{"formula": "monoclinic K3AsP2", "sg": "C2/c", "case": "uniaxial [100] strain of +0.8%", "xc": "PBEsol", "remark": "doubtful", "me* [mₑ]": 1.31}
{"formula": "orthorhombic GeH3Cl", "sg": "Cmc21", "xc": "r2SCAN+rVV10", "me* [mₑ]": 0.58}
{"formula": "triclinic nickel manganese niobium oxide NiMn2NbO6", "sg": "P1", "xc": "r2SCAN+rVV10", "remark": "doubtful", "me* [mₑ]": 2.73}
{"formula": "triclinic Fe2As2TeSe", "sg": "P-1", "xc": "r2SCAN", "remark": "doubtful", "me* [mₑ]": 1.97}
{"formula": "cubic magnesium beryllium selenide MgBe3Se4", "sg": "P-43m", "case": "biaxial ε∥ = -1.5%, (001) plane", "xc": "TASK", "me* [mₑ]": 0.40}
{"formula": "monoclinic francium cesium gold selenide FrCsAu6Se4", "sg": "C2/m", "xc": "r2SCAN", "remark": "doubtful", "me* [mₑ]": 0.35}
{"formula": "triclinic ScPS4", "sg": "P-1", "xc": "r2SCAN+D3(BJ)", "me* [mₑ]": 0.99}
{"formula": "trigonal yttrium lutetium lanthanum oxide YLuLa2O6", "sg": "P-3m1", "xc": "SG4", "me* [mₑ]": 0.48}